First-principles data

Task: estimate the rMGGAC result for Te2Se [R3m] (+1.2% biaxial strain in the (0001) plane).
Answer: theoretical direct gap Eg,dir 1.158 eV

Task: estimate the DFT-PBEsol result for Pd2Sn3 [P63/mmc, no. 194].
Answer: formation enthalpy -0.48 eV atom⁻¹